{"compound": "Ge7S2Te5", "space_group": "Cm, #8", "system": "neutral point defect V_Ge (site 1 of 7), 56-atom host supercell, chemical potentials taken from the elemental phases", "method": "GGA-PBEsol", "defect formation energy [eV]": 0.48}
{"compound": "Sr2Zn4InAl3", "space_group": "P-4m2, #115", "system": "neutral point defect Sr_i, 30-atom host supercell, chemical potentials taken from the elemental phases", "method": "PET-MAD-S 1.6 (machine-learned potential)", "defect formation energy [eV]": 3.04}
{"compound": "ordered Si0.5Ge0.25Sn0.25", "space_group": "I212121, #24", "system": "neutral point defect Si_Ge, 32-atom host supercell, chemical potentials taken from the elemental phases", "method": "GGA-PBEsol", "defect formation energy [eV]": 0.10}
{"compound": "Hf3Zr3Ti2N8", "space_group": "Cm", "system": "neutral Zr-on-Ti antisite (site 2 of 2), 48-atom cell, from the pure elements", "method": "r2SCAN+D3(BJ)-ATM", "defect formation energy [eV]": -0.15}
{"compound": "Mg3MnN3", "space_group": "P-3", "system": "neutral Mg interstitial, 42-atom cell, from the pure elements", "method": "r²SCAN", "defect formation energy [eV]": 2.52}
{"compound": "Ca4LuB3O10", "space_group": "Cm", "system": "neutral O vacancy (site 4 of 6), 36-atom cell, from the pure elements", "method": "HSE", "defect formation energy [eV]": 6.46}
{"compound": "ZrCr6P4", "space_group": "P-6m2", "system": "neutral Zr-on-Cr antisite (11-fold site), 33-atom cell, from the pure elements", "method": "MACE-MPA-0 (machine-learned potential)", "defect formation energy [eV]": -0.39}
{"compound": "NbW3S5Te3", "space_group": "P3m1", "system": "neutral W-on-Te antisite (site 1 of 3), 36-atom cell, from the pure elements", "method": "DFT-LDA", "remark": "doubtful: it includes the strain energy of another functional's geometry", "defect formation energy [eV]": 4.11}
{"compound": "ordered Ba2.5Sr2.5Mg", "space_group": "C2/m, #12", "system": "neutral point defect V_Ba (next to 4 Ba and 8 Sr), 36-atom host supercell, chemical potentials taken from the elemental phases", "method": "r2SCAN+D3(BJ)", "defect formation energy [eV]": 1.10}
{"compound": "Mg14MnBi", "space_group": "P-6m2, #187", "system": "neutral point defect Mn_i, 32-atom host supercell, chemical potentials taken from the elemental phases", "method": "r²SCAN", "defect formation energy [eV]": 2.36}
{"compound": "MgB2C2", "space_group": "Pnnm, #58", "system": "neutral point defect C_i, 60-atom host supercell, chemical potentials taken from the elemental phases", "method": "GGA-PBEsol", "remark": "doubtful", "defect formation energy [eV]": 4.24}
{"compound": "Al8PAs7", "space_group": "R3", "system": "neutral P interstitial, 64-atom cell, from the pure elements", "method": "HSE", "remark": "doubtful: it includes the strain energy of another functional's geometry", "defect formation energy [eV]": 2.35}
{"compound": "FeCoSn4", "space_group": "I422, #97", "system": "neutral point defect V_Co, 24-atom host supercell, chemical potentials taken from the elemental phases", "method": "MACE-MPA-0 (machine-learned potential)", "defect formation energy [eV]": 0.46}
{"compound": "ScGa2Al3N6", "space_group": "P3m1, #156", "system": "neutral point defect V_N (site 6 of 6), 36-atom host supercell, chemical potentials taken from the elemental phases", "method": "GGA-PBEsol", "defect formation energy [eV]": 4.09}
{"compound": "CaFeB", "space_group": "P4/nmm, #129", "system": "neutral point defect V_Ca, 24-atom host supercell, chemical potentials taken from the elemental phases", "method": "GGA-PBEsol", "defect formation energy [eV]": 2.41}
{"compound": "Ca2Pt3PdSi4", "space_group": "C222, #21", "system": "neutral point defect V_Pt (5-fold site), 30-atom host supercell, chemical potentials taken from the elemental phases", "method": "GGA-PBEsol", "remark": "doubtful", "defect formation energy [eV]": 3.13}
{"compound": "La3LuO6", "space_group": "Pm, #6", "system": "neutral point defect V_La (site 2 of 3), 30-atom host supercell, chemical potentials taken from the elemental phases", "method": "r2SCAN+D3(BJ)", "defect formation energy [eV]": 12.79}
{"compound": "Ti2TaRu4Al", "space_group": "R3m, #160", "system": "neutral point defect V_Ta, 32-atom host supercell, chemical potentials taken from the elemental phases", "method": "GGA-PBEsol", "defect formation energy [eV]": 4.59}
{"compound": "Sr2AuAg3Al4", "space_group": "P-4m2, #115", "system": "neutral point defect Ag_Al (site 2 of 3), 30-atom host supercell, chemical potentials taken from the elemental phases", "method": "PET-MAD-S 1.6 (machine-learned potential)", "defect formation energy [eV]": 0.44}
{"compound": "CaNiCu4", "space_group": "P-6m2, #187", "system": "neutral point defect Ca_i, 36-atom host supercell, chemical potentials taken from the elemental phases", "method": "HSE", "remark": "doubtful: it includes the strain energy of another functional's geometry", "defect formation energy [eV]": 3.38}
{"compound": "GeSi4C2", "space_group": "Cm, #8", "system": "neutral point defect V_Si (site 4 of 8), 42-atom host supercell, chemical potentials taken from the elemental phases", "method": "HSE", "remark": "doubtful: it includes the strain energy of another functional's geometry", "defect formation energy [eV]": -0.07}
{"compound": "Ti4Pt4GeSi3", "space_group": "I-42m, #121", "system": "neutral point defect Ti_Pt, 24-atom host supercell, chemical potentials taken from the elemental phases", "method": "HSE", "defect formation energy [eV]": 4.94}
{"compound": "Nb2V3Al", "space_group": "R-3m, #166", "system": "neutral point defect Nb_Al, 24-atom host supercell, chemical potentials taken from the elemental phases", "method": "DFT-LDA", "remark": "doubtful: it includes the strain energy of another functional's geometry", "defect formation energy [eV]": 0.95}
{"compound": "Sc3ZrSn2", "space_group": "P-4m2, #115", "system": "neutral point defect V_Zr, 24-atom host supercell, chemical potentials taken from the elemental phases", "method": "r2SCAN+SOC", "defect formation energy [eV]": 1.54}